crystal	case	theory	remark	result
aqueous cleavage of the Si-Sb bond of SiF3-SbH2 (a cluster model of antimony-doped silicon) by F⁻	extra explicit waters: 3, etchant: 1 M, mechanism: associative	ωB97M-V/C-PCM//B3LYP-D4	this method missed its lab check	ΔG(isolated reactants → H-transfer TS4) at 25 °C -27.6 kJ mol⁻¹; Gibbs energy ΔG of the post-reactive complex relative to the reactants at infinite separation (25 °C) -113.1 kJ mol⁻¹
cubic Y₂O₃	N–Ge complex (NO–GeY), charge 0, on the Y site with 6 O at 2.25 to 2.33 Å, atom: Ge with 1 N at 1.83 Å and 3 O at 1.86 to 1.88 Å, part of the defect	r2SCAN ΔSCF	such values missed their lab check	Ge 2p XPS chemical shift vs. Ge on the Y site (q = +1) -1.00 eV; initial-state contribution to the Ge 2p core-level shift relative to substitutional Ge on the Y site in charge state +1 -0.82 eV; Ge 2p XPS shift due to final-state effects (referenced to germanium substituting for yttrium in the +1 charge state) -0.18 eV